DFT results

## zb-Al0.83Sc0.17N:Gd with Gd on 16.7% of cation sites, stress-free, one quasi-random Al32Sc8Gd8N48 cell
r²SCAN+rVV10 results
remark: not checked against measurements
unit-cell parameter a: 4.603 Å

## the reaction cyclo[CCCH2CHCCCH2CH]* → CCH2CHCCCH2CHC* on Ir(111)
rev-vdW-DF2 results
remark: not checked against measurements
energy of reaction with all species adsorbed separately: -0.59 eV

## NbCl5 adsorbate on a hydroxylated monoclinic ZrO2(-111) surface with a bridging OH coverage of 4.5 per nm², coverage 0.75 per nm², intact
r²SCAN+rVV10 results
remark: not checked against measurements; a bond of the surface opens
E_slab+ads − E_slab − E_ads,free: -2.90 eV

## 0.25 ML O(hcp)/Ru(0001)-(2×2), Cl atom (in Cl4Mo; bonded to Mo, and to Ru of the surface; one of 3 alike) of reacted MoCl5 (split into Cl4Mo (on Ru) and Cl (on Ru)), coverage 0.99 per nm²
RPBE ΔSCF on r²SCAN+rVV10 geometries results
remark: its lab check passed, but had no case like this; other products may be lower
E_B(Cl 2p3/2) (E_F = 0, calibrated to one experimental line): 198.57 eV

## tantalum-doped, titanium-deficient rutile TiO2 (4 Ta_Ti and 1 Ti vacancy per 12-formula-unit supercell), lowest arrangement found, stress-free, space group Pm
DD-PBE0 on r²SCAN+rVV10 geometries results
remark: not checked against measurements; the rutile cell can't hold a distortion that may lower it
computed electronic band gap: 3.28 eV

## In-Ga-Zn oxide (amorphous, 3:1:2 metal atomic ratio), In atom (bonded to 5 O at 2.16 to 2.36 Å), defect-free, quenched sample 2
LAK on r²SCAN geometries results
remark: such values missed their lab check, which had only other elements; a learned potential made the glass
¹¹⁵In NMR quadrupolar coupling parameter C_Q: 119 MHz

## MoSi2(s) formation via MoF5(g) + 13/2 SiH2I2(g) → MoSi2(s) + 5/4 SiF4(g) + 13/4 SiI4(g) + 13/2 H2(g)
rev-vdW-DF2 results
remark: this method missed its lab check, putting depositions too far uphill
electronic reaction energy ΔE_r: -7.61 eV
Δ_rG at 200 °C, p_i = 1 bar for every gas: -8.59 eV
Δ_rG at 300 °C, p_i = 1 bar for every gas: -8.76 eV
Δ_rG at 400 °C, p_i = 1 bar for every gas: -8.94 eV

## α-cristobalite SiO2(101) with 4.9 single silanols per nm², C atom (in C9H21HfO3; bonded to 3 H and C; one of 6 alike) of the adsorbed product of the step O-H* + Hf(OiPr)4 → O-Hf(OiPr)3* + iPrOH, coverage 0.61 per nm²
HSE06 ΔSCF on r²SCAN+rVV10 geometries results
remark: its lab check passed, but had no case like this; the product may have lower forms
C 1s core ionization energy (relative to the vacuum level of the surface with no adsorbate, calibrated using one experimental peak): 290.25 eV

## clean TiN(100), tricarbonyl(1,3-cyclohexadiene)ruthenium adsorbed on a full inhibitor layer of butanal (bound by butanal → C4H7O* + ½ H2; 5.6 per nm²), 1.78 nm² cell, gas at 10 Pa
transition-state theory on r²SCAN+rVV10 results
remark: not checked against measurements; its electronic state is in doubt; with estimated vibrations
lg θ_eq for molecular adsorption at 250 °C, with no reactions considered: -8.7

## ZnInGaO4 in R3m, Ca on In's site, ordered model, charge -1, no free-carrier scattering, 1e20 defects/cm³
HSE06 (partly with r²SCAN force constants) + T-matrix and Boltzmann transport results
remark: the same calculation in r2SCAN missed its lab check on dopants that give free carriers; the real, disordered material conducts heat much less well
⟨τ_ph-def⁻¹⟩ at 0.5 THz (mass difference only): 0.0060 ns⁻¹
⟨τ_ph-def⁻¹⟩ at 1 THz (mass difference only): 0.089 ns⁻¹
⟨τ_ph-def⁻¹⟩ at 1.5 THz (mass difference only): 0.46 ns⁻¹
⟨τ_ph-def⁻¹⟩ at 2 THz (mass difference only): 1.1 ns⁻¹
⟨τ_ph-def⁻¹⟩ at 3 THz (mass difference only): 11 ns⁻¹
⟨τ_ph-def⁻¹⟩ at 4 THz (mass difference only): 20 ns⁻¹

## conversion of [SiO2(OH)2]²⁻ and C6H5NO2 to [SiO2(C6H4NO2)(OH)]²⁻ and H2O in the aqueous phase, ligand, in any protonation state: picolinate
PBE0-D3(BJ)/SMD//B3LYP-D4 with 12 explicit outer waters results
remark: not checked against measurements, and ωB97M-V/SMD's mean absolute error on binding constants is 1.8 log units
log K at 25 °C: -10.0

## B substituting for Si at the Σ11 (113)[1-10] symmetric tilt grain boundary in fluorite CoSi2, one solute atom per 0.94 nm²
GGA-PBEsol results
remark: not checked against measurements; the fracture surfaces are metastable
ΔW_sep per solute atom (Rice-Wang), as-cleaved solute site, negative for embrittlement: 0.72 eV

## Si(100)-(2×1) surface with every surface dimer terminated by one H per atom, etch step (*Si)Si(OH)3 + OH(g) → *Si• + Si(OH)4(g) (OH• breaking the last Si-Si back bond; once the site has reacted with 2 H2O), 1.18 nm² cell
r²SCAN+rVV10 results
remark: not checked against measurements
reaction energy from the separated reactants to the separated products: -3.08 eV

## gas-phase reaction YF3 + NH3 → YF2(NH2) + HF
ωB97M(2)//PBE0-D3(BJ) results
remark: not checked against measurements
ΔrH(298 K): 127.3 kJ mol⁻¹

## O atom elimination from MoOF upon gas-phase electron capture to leave the MoF⁻ anion
ωB97M-V//ωB97X-D3(BJ) results
remark: not checked against measurements; a ground state's spin is unsure
0 K thermochemical threshold energy: 5.44 eV

## O vacancy near the interface of Hf0.5Zr0.5O2/SiO2 on Si(001), 2.8 Å into the amorphous Hf0.5Zr0.5O2 from interface 3, the second interface of SiO2 with Hf0.5Zr0.5O2, at a site bonded to 1 Hf + 3 Zr
HSE results
remark: one site in one model
total spin magnetization in charge state +1: 1 μ_B
shortest Hf-Zr internuclear distance across the vacancy with the defect in charge state +1: 3.37 Å
peak single-atom spin from Hirshfeld population analysis, on Zr, in the +1 charge state: 0.28 μ_B

## SbF2 + Cl⁻ channel of DEA to gaseous SbF2Cl
r²SCAN-D4//ωB97X-D3(BJ) results
remark: not checked against measurements
0 K thermochemical threshold energy: 0.09 eV

## second transition state in the aqueous cleavage of the Si-F bond of Si(SiH3)3-F (a cluster model of silicon after a halogen's etch) by water, 3 further explicit waters, in pure water, associative path; at this point: Si-F breaks and 2 H transfers
ωB97M-V/SMD//B3LYP-D4 results
Wiberg bond order (WBO) of the silicon–fluorine bond to the leaving group: 0.20
IAO charge on the central Si atom: 0.63 e
IAO atomic charge on the departing F atom: -0.68 e

## Ti(N(CH3)2)Cp adsorbed on Si-terminated C49-TiSi2(021) (axes a < c < b)
RPBE//rev-vdW-DF2 results
remark: the same calculation in rev-vdW-DF2 missed its lab check; some starts fell apart, so it may be short-lived
E_form using solid Ti and CH4, NH3 and H2 gases as references: 7.02 eV

## Ag at the Σ19 (331)[1-10] symmetric tilt grain boundary in fcc Cu, substituting for Cu, 3.59 solute atoms per nm²
LAK + Landauer transport results
remark: the same calculation in r2SCAN missed its lab check on pure metals' clean boundaries; may not be converged
increase in resistance-area product over the clean boundary: 0.063 fΩ m²
specific resistance: 0.327 fΩ m²
average reflection probability R: 27.4 %
areal Landauer conductance: 0.8379 ×10¹⁵ S/m²

## isolated system of one neutral iodine atom and one neutral thallium atom, lowest electronic state found, relative to the separate atoms
scalar-relativistic ωB97M-V results
remark: not checked against measurements; lacks spin-orbit coupling, which matters here
V(r = 1.2 Å): 154.8 eV
V(r = 1.3 Å): 101.5 eV
V(r = 1.4 Å): 67.21 eV
V(r = 1.5 Å): 44.65 eV
V(r = 1.6 Å): 29.51 eV
V(r = 1.8 Å): 12.04 eV

## gaseous FeCpCl(CO), name: carbonylchloro(cyclopentadienyl)iron
ωB97M-V//ωB97X-D3(BJ) results
remark: the singlet is spin-contaminated, so the true gap may differ much; a ground state's spin is unsure
S–T gap E_singlet − E_triplet (without ZPVE): 0.30 eV

## Mo/Ag(2 ML)/W(110) (single adatom, pseudomorphic film)
r²SCAN+rVV10 results
remark: a lower site may have been missed; the added element's arrangement is assumed
distance to the closest Ag atom at the transition state for the easiest surface hop: 2.77 Å
vertical distance above the clean surface's outermost atom at the saddle of the minimum-barrier hop: 2.27 Å
Bader charge at the saddle point for the most favorable hop: 0.34 e
magnitude of the adatom's Hirshfeld magnetic moment (spin only) at the easiest hop's transition state: 4.70 μ_B

## gas-phase reaction NbH(OEt)4 → Nb(OEt)3 + EtOH
ωB97M(2)//PBE0-D3(BJ) results
remark: not checked against measurements; the saddle lies below the separated products
one-step activation enthalpy at 298 K: 200.5 kJ mol⁻¹